First-principles data

[r2SCAN molecular dynamics] chlorinated monoclinic HfO₂(-111) bearing 2.3 terminal Cl/nm² and 6.9 μ-Cl/nm², one impact of a neutral 25 eV Ar atom, normal incidence, aimed at a point 0.1 Å from the middle of the widest gap between the top atoms, trajectory passing 0.14 Å from O 0.6 Å below the top and 1.89 Å from Hf 0.1 Å below the top, slab at 0 K (remark: not checked against measurements; one trajectory, not a mean): post-relaxation number of broken bonds between the remaining slab atoms = 9, count of newly formed bonds among the remaining slab atoms after relaxation = 6